Formula & System & Functional & Longest W–C bond in the adsorbed species [Å] \\
\hline
W(CH$_{3}$)$_{6}$ on Si-terminated tetragonal WSi$_{2}$(112) with 7.2 preadsorbed H atoms per nm² & 1.24 nm² surface supercell & rev-vdW-DF2 & 2.23 \\